{"compound": "TaW3S7Te", "space_group": "P3m1", "system": "neutral S interstitial, 36-atom cell", "method": "r2SCAN+D3(BJ)", "remark": "doubtful: the cells may differ in a second way, such as a distortion that only some of them made, so their differences needn't come from the stated change", "near-Fermi-level density of states (DOS, window half-width ≈ 0.4 eV) [states/eV per atom]": 0.204}
{"compound": "Sr2Ir3Rh", "space_group": "R-3m", "method": "AM05+U+SOC", "near-Fermi-level density of states (DOS, window half-width ≈ 0.4 eV) [states/eV per atom]": 0.975}
{"compound": "Ag16Al15Sn", "space_group": "R3m", "method": "GAM", "remark": "doubtful", "near-Fermi-level density of states (DOS, window half-width ≈ 0.4 eV) [states/eV per atom]": 0.274}
{"compound": "Sc4BiSbS2", "space_group": "C2/c", "method": "r2SCAN+SOC", "near-Fermi-level density of states (DOS, window half-width ≈ 0.4 eV) [states/eV per atom]": 0.484}
{"compound": "GdCu2", "space_group": "Fd-3m", "method": "DFT-PBEsol", "near-Fermi-level density of states (DOS, window half-width ≈ 0.4 eV) [states/eV per atom]": 1.075, "spin polarization P close to the Fermi level [%]": -22.81, "largest single-site spin moment (m_max) [μB]": 6.874}
{"compound": "Zr5Al2Sb", "space_group": "Fmmm", "method": "hybrid DFT (HSE06)", "remark": "doubtful: the average over energy may be far from the value at the Fermi level itself, and can even change the other way", "near-Fermi-level density of states (DOS, window half-width ≈ 0.4 eV) [states/eV per atom]": 0.790}
{"compound": "Ag2Ti2HfS6", "space_group": "P-31m", "method": "SCAN+rVV10", "near-Fermi-level density of states (DOS, window half-width ≈ 0.4 eV) [states/eV per atom]": 0.564}
{"compound": "K3Pt2O4", "space_group": "Cmcm", "system": "neutral K vacancy (6-fold site), 36-atom cell", "method": "DFT (r2SCAN)", "near-Fermi-level density of states (DOS, window half-width ≈ 0.4 eV) [states/eV per atom]": 0.513}